First-principles data

| Formula | Symmetry | Case | Functional | Remark | Result | lab value |
|---|---|---|---|---|---|---|
| GaB3N2As2 | Pmm2 | - | rev-vdW-DF2 | - | mass per unit volume 4.180 g/cm³; mean nearest-neighbor separation 1.638 Å; a 3.168 Å; b-axis lattice constant 6.368 Å; c 5.514 Å; average of the 2 shortest interatomic distances from the Ga site 1.809 Å | - |
| MoReSe4 | - | two-dimensional (2D) nanosheet, -0.8% in-plane uniaxial strain perpendicular to the shortest lattice vector | GGA-PBEsol | - | electronic density of states near the Fermi level (within about 0.2 eV) 0.477 states/eV per atom | - |
| Ag2GaAlO4 | P-6m2 | +1.6% biaxial strain in the (10-10) plane, other dimensions held | GGA-PBE | - | mean nearest-neighbor separation 2.030 Å; minimum first-shell coordination distance d_min of Ag 2.157 Å; longest center-to-vertex distance in the Ag coordination polyhedron 2.163 Å | - |
| Cr4CN3 | Cmmm | - | GGA-PBE | - | net spin moment 0.84 μB per atom | - |
| TaNbO4 | Cmmm | at a pressure of 10 GPa | r2SCAN meta-GGA | - | longest center-to-vertex distance in the Nb coordination polyhedron 2.064 Å; volumetric change -3.460 % | - |
| CdZn3S3Se | R3m | (0001) plane strained biaxially by +3%, remaining dimensions unchanged | GGA-PBEsol | - | calculated energy gap 1.13 eV | - |
| La3FeAl2O9 | P4/mmm | (110) plane strained biaxially by +2%, remaining dimensions unchanged | GGA-PBEsol | doubtful | largest atomic spin magnetic moment 2.109 Bohr magnetons | - |
| Ni | Fm-3m | - | DFT-LDA | - | elastic Debye temperature θ_D 525.8 K | Debye temperature = 375 K (fcc) |